According to r2SCAN, a Zn atom (bonded to 4 O; 3.67 Å from the defect) at interstitial H (charge -1; as a hydroxyl; nearest metals Ga at 2.5 Å, Zn at 2.6 Å, Zn at 2.7 Å, Ga at 2.7 Å and Ga at 3.6 Å) in Ga-Zn-O in the amorphous phase (Ga:Zn at. ratio 1:1) (remark: not checked against measurements; a learned potential made the glass; metals trap two of the electrons; includes a lasting rearrangement of the glass; without the cell's charged background, about 0.2 eV higher per unit of positive charge; with the core hole its sign may differ) has an initial-state contribution to the Zn 1s binding energy shift from the average over Zn atoms in the defect-free film of -0.06 eV and an initial-state chemical shift of the Zn 1s XPS binding energy from the same atom's defect-free value of 0.16 eV. According to r2SCAN, a Zn atom (bonded to 4 O; 3.82 Å from the defect) at interstitial H (charge -1; as H on metal; nearest metals Zn at 1.7 Å, In at 1.9 Å, Zn at 2.2 Å, Zn at 3.3 Å and In at 3.5 Å) in In-Ga-Zn oxide (amorphous, 5:1:6 metal atomic ratio) (remark: not checked against measurements; a learned potential made the glass; usually not the lowest form at this charge; without the cell's charged background, about 0.2 eV higher per unit of positive charge; with the core hole its sign may differ) has an initial-state contribution to the Zn 1s binding energy shift from the average over Zn atoms in the defect-free film of 0.28 eV and an initial-state chemical shift of the Zn 1s XPS binding energy from the same atom's defect-free value of -0.09 eV. At the r2SCAN level, a Zn atom (neighbours O at 1.83, 1.85 and 1.88 Å; nearest metal Zn at 2.79 Å; 2.27 Å from the defect) at an O vacancy (charge +2; the missing O was bonded to 2 In and 2 Zn; nearest metals Zn at 2.3 Å, Zn at 2.4 Å, In at 2.5 Å, In at 2.6 Å and Zn at 2.9 Å) in In-Zn-O in the amorphous phase (In:Zn at. ratio 1:3) (remark: not checked against measurements; a learned potential made the glass; without the cell's charged background, about 0.2 eV higher per unit of positive charge; with the core hole its sign may differ) shows an initial-state contribution to the Zn 1s binding energy shift from the average over Zn atoms in the defect-free film of 1.02 eV and an initial-state chemical shift of the Zn 1s XPS binding energy from the same atom's defect-free value of 1.22 eV. According to r2SCAN, a Zn atom (neighbours O at 1.92, 1.93, 1.99 and 2.10 Å; nearest metal Zn at 2.98 Å) in In-Zn-O in the amorphous phase (In:Zn at. ratio 1:1) (defect-free quenched configuration #5) (remark: not checked against measurements; a learned potential made the glass) has an initial-state contribution to the Zn 1s binding energy shift from the average over Zn atoms in the defect-free film of -0.23 eV. At the r2SCAN level, a Zn atom (bonded to 4 O; 3.51 Å from the defect) at interstitial H (charge +1; as a hydroxyl; nearest metals Zn at 2.2 Å, Zn at 2.4 Å, Zn at 2.4 Å, Zn at 2.7 Å and In at 2.7 Å) in In-Zn-O in the amorphous phase (In:Zn at. ratio 1:5) (remark: not checked against measurements; a learned potential made the glass; includes a lasting rearrangement of the glass; without the cell's charged background, about 0.2 eV higher per unit of positive charge; with the core hole its sign may differ) shows an initial-state contribution to the Zn 1s binding energy shift from the average over Zn atoms in the defect-free film of -0.01 eV and an initial-state chemical shift of the Zn 1s XPS binding energy from the same atom's defect-free value of 0.03 eV. According to r2SCAN, a Zn atom (bonded to 3 O and 1 H; to 4 O without the defect; 1.92 Å from the defect) at an O vacancy holding two H (charge 0; as two H on metals; the missing O was bonded to 4 Zn; nearest metals Zn at 1.6 Å, Zn at 2.1 Å, Zn at 2.1 Å, Zn at 2.7 Å and Zn at 3.5 Å) in Ga-Zn-O in the amorphous phase (Ga:Zn at. ratio 1:5) (remark: not checked against measurements; a learned potential made the glass; includes a lasting rearrangement of the glass; with the core hole its sign may differ) has an initial-state contribution to the Zn 1s binding energy shift from the average over Zn atoms in the defect-free film of 0.58 eV and an initial-state chemical shift of the Zn 1s XPS binding energy from the same atom's defect-free value of 0.83 eV. At the r2SCAN level, a Zn atom (bonded to 4 O; 3.41 Å from the defect) at interstitial H (charge +1; as a hydroxyl; nearest metals Zn at 2.4 Å, Zn at 2.5 Å, Ga at 2.6 Å, Zn at 2.7 Å and Ga at 3.0 Å) in amorphous Ga-Zn oxide (Ga:Zn = 2:1) (remark: not checked against measurements; a learned potential made the glass; includes a lasting rearrangement of the glass; without the cell's charged background, about 0.2 eV higher per unit of positive charge; with the core hole its sign may differ) shows an initial-state contribution to the Zn 1s binding energy shift from the average over Zn atoms in the defect-free film of 0.30 eV and an initial-state chemical shift of the Zn 1s XPS binding energy from the same atom's defect-free value of 0.15 eV. According to r2SCAN, a Zn atom (bonded to 4 O; 2.91 Å from the defect) at an O vacancy with one H 3.9 Å away (charge -1; as H on metal; the missing O was bonded to 1 In and 3 Zn; the metals nearest to the vacant site are In at 1.7 Å, Zn at 1.8 Å, In at 2.4 Å, In at 2.5 Å and Zn at 3.2 Å) in In-Zn-O in the amorphous phase (In:Zn at. ratio 1:2) (remark: not checked against measurements; a learned potential made the glass; it may ionize in a larger cell; metals trap two of the electrons, and in HSE06 such forms are almost never as stable as charge +1; includes a lasting rearrangement of the glass; without the cell's charged background, about 0.2 eV higher per unit of positive charge; with the core hole its sign may differ) has an initial-state contribution to the Zn 1s binding energy shift from the average over Zn atoms in the defect-free film of 0.01 eV and an initial-state chemical shift of the Zn 1s XPS binding energy from the same atom's defect-free value of -0.04 eV. At the r2SCAN level, a Zn atom (bonded to 4 O; 3.71 Å from the defect) at an O vacancy holding one H (charge -1; as H on metal; the missing O was bonded to 3 Ga; nearest metals Ga at 1.9 Å, Ga at 2.0 Å, Ga at 2.5 Å, Ga at 2.9 Å and Zn at 3.0 Å) in Ga-Zn-O in the amorphous phase (Ga:Zn at. ratio 5:1) (remark: not checked against measurements; a learned potential made the glass; metals trap two of the electrons; includes a lasting rearrangement of the glass; without the cell's charged background, about 0.2 eV higher per unit of positive charge; with the core hole its sign may differ) shows an initial-state contribution to the Zn 1s binding energy shift from the average over Zn atoms in the defect-free film of -0.11 eV and an initial-state chemical shift of the Zn 1s XPS binding energy from the same atom's defect-free value of -0.01 eV. At the r2SCAN level, a Zn atom (bonded to 4 O; 3.65 Å from the defect) at an O vacancy holding one H (charge +1; as H on metal; the missing O was bonded to 3 In; nearest metals In at 1.7 Å, In at 2.0 Å, In at 3.3 Å, Zn at 3.5 Å and In at 3.6 Å) in In-Zn-O in the amorphous phase (In:Zn at. ratio 2:1) (remark: not checked against measurements; a learned potential made the glass; includes a lasting rearrangement of the glass; without the cell's charged background, about 0.2 eV higher per unit of positive charge; with the core hole its sign may differ) shows an initial-state contribution to the Zn 1s binding energy shift from the average over Zn atoms in the defect-free film of -0.10 eV and an initial-state chemical shift of the Zn 1s XPS binding energy from the same atom's defect-free value of -0.07 eV. At the r2SCAN level, a Zn atom (bonded to 4 O; 2.61 Å from the defect) at interstitial H (charge +1; as a hydroxyl; nearest metals Zn at 2.4 Å, Zn at 2.4 Å, Zn at 2.5 Å, Ga at 2.6 Å and Zn at 2.6 Å) in amorphous In-Ga-Zn oxide (In:Ga:Zn = 1:3:6) (remark: not checked against measurements; a learned potential made the glass; without the cell's charged background, about 0.2 eV higher per unit of positive charge; with the core hole its sign may differ) shows an initial-state contribution to the Zn 1s binding energy shift from the average over Zn atoms in the defect-free film of -0.08 eV and an initial-state chemical shift of the Zn 1s XPS binding energy from the same atom's defect-free value of -0.18 eV. At the r2SCAN level, a Zn atom (bonded to 5 O; 3.67 Å from the defect) at an O vacancy (charge +2; the missing O was bonded to 2 In, 1 Ga and 1 Zn; nearest metals Zn at 2.0 Å, Ga at 2.5 Å, In at 2.6 Å, In at 2.7 Å and Ga at 2.8 Å) in In-Ga-Zn oxide (amorphous, 2:1:2 metal atomic ratio) (remark: not checked against measurements; a learned potential made the glass; without the cell's charged background, about 0.2 eV higher per unit of positive charge; with the core hole its sign may differ) shows an initial-state contribution to the Zn 1s binding energy shift from the average over Zn atoms in the defect-free film of -0.19 eV and an initial-state chemical shift of the Zn 1s XPS binding energy from the same atom's defect-free value of 0.31 eV. According to r2SCAN, a Zn atom (bonded to 4 O; 2.24 Å from the defect) at two interstitial H from a split H2 (charge 0; as one H on metal and a hydroxyl; the metals nearest to either H are Zn at 1.7 Å, Zn at 1.8 Å, Zn at 2.2 Å, In at 2.6 Å and In at 2.8 Å) in In-Ga-Zn oxide (amorphous, 2:1:3 metal atomic ratio) (remark: not checked against measurements; a learned potential made the glass; with the core hole its sign may differ) has an initial-state contribution to the Zn 1s binding energy shift from the average over Zn atoms in the defect-free film of -0.02 eV and an initial-state chemical shift of the Zn 1s XPS binding energy from the same atom's defect-free value of 0.23 eV. According to r2SCAN, a Zn atom (neighbours O at 1.94, 1.96, 2.01, 2.14 and 2.23 Å; nearest metal Ga at 2.75 Å) in In-Ga-Zn oxide (amorphous, 1:4:1 metal atomic ratio) (defect-free quenched configuration #6) (remark: not checked against measurements; a learned potential made the glass) has an initial-state contribution to the Zn 1s binding energy shift from the average over Zn atoms in the defect-free film of -0.11 eV. According to r2SCAN, a Zn atom (bonded to 5 O; 2.71 Å from the defect) at interstitial H (charge +1; as a hydroxyl; nearest metals In at 2.6 Å, In at 2.6 Å, Zn at 2.7 Å, In at 2.8 Å and In at 3.3 Å) in In-Ga-Zn oxide (amorphous, 10:1:1 metal atomic ratio) (remark: not checked against measurements; a learned potential made the glass; without the cell's charged background, about 0.2 eV higher per unit of positive charge; with the core hole its sign may differ) has an initial-state contribution to the Zn 1s binding energy shift from the average over Zn atoms in the defect-free film of -0.18 eV and an initial-state chemical shift of the Zn 1s XPS binding energy from the same atom's defect-free value of 0.18 eV. At the r2SCAN level, a Zn atom (bonded to 4 O; 2.36 Å from the defect) at interstitial H (charge +1; as a hydroxyl; nearest metals Zn at 2.4 Å, Zn at 2.4 Å, Zn at 2.4 Å, Ga at 2.6 Å and Zn at 2.8 Å) in Ga-Zn-O in the amorphous phase (Ga:Zn at. ratio 1:2) (remark: not checked against measurements; a learned potential made the glass; includes a lasting rearrangement of the glass; without the cell's charged background, about 0.2 eV higher per unit of positive charge; with the core hole its sign may differ) shows an initial-state contribution to the Zn 1s binding energy shift from the average over Zn atoms in the defect-free film of -0.20 eV and an initial-state chemical shift of the Zn 1s XPS binding energy from the same atom's defect-free value of 0.01 eV.